crystal, symmetry, case, method, result
CoPt3Cu3, #160, -, MACE-MPA-0 (machine-learned potential), bulk elastic modulus 184 GPa
Ga3Al3N5P, #8, "O-on-N substitution (site 1 of 5), 1 in 15", r2SCAN, a 12.21 Å; unit cell dimension b 3.265 Å; lattice constant c 7.731 Å; average bond length at the dopant site (4 nearest neighbors) 2.088 Å; ΔV/V (per-atom volumes) 1.191 %
RbEuS2, #166, -, rMS-RPBEl, D(E) averaged from about 0.4 eV below to about 0.4 eV above E_F 1.007 states/eV per atom; spin polarization near the Fermi level 98.37 %; maximum local spin moment 6.223 μB
scheelite CaWO4, -, "(1 0 1) slab, 4.7 Å film", HSE06, EA 1.8 eV